Q: What does r2SCAN give for Nb4SiGeC2 (P-6m2)?
A: The phonon-limited basal-plane resistivity at room temperature is 23.76 uOhm cm, the ρ<sub>c</sub> (phonon-limited, 300 K) is 18.04 uOhm cm, the EPC constant λ is 0.393 and the electron mean free path λ (300 K) is 7.813 nm.

Task: estimate the LDA result for LaPt2As2 (I4/mmm).
Answer: V/N 19 Å3/atom